Simulation summary

[rev-vdW-DF2] cluster of 4 Fe atoms on pristine, unpassivated wurtzite ZnO(10-10), unreacted with the surface (remark: the same calculation in r2SCAN+rVV10 missed its lab check; the flat form isn't level): energy change on going from the flat-lying to the heaped or upright form = 0.01 eV
[rev-vdW-DF2] 4-atom niobium nucleus on the surface of monolayer MoSe2, unreacted with the surface (remark: the same calculation in r2SCAN+rVV10 missed its lab check): energy change on going from the flat-lying to the heaped or upright form = -0.50 eV
[r²SCAN+rVV10] 6-atom bismuth cluster supported on bare β-Si3N4(0001), unreacted with the surface (remark: this method missed its lab check; a larger cell may hold a lower, longer shape; the surface is metastable, as it has a lower form): energy change on going from the flat-lying to the heaped or upright form = 1.66 eV
[rev-vdW-DF2] Rh_4 cluster on the clean m-ZrO2(-111) surface, unreacted with the surface (remark: the same calculation in r2SCAN+rVV10 missed its lab check): energy change on going from the flat-lying to the heaped or upright form = -0.67 eV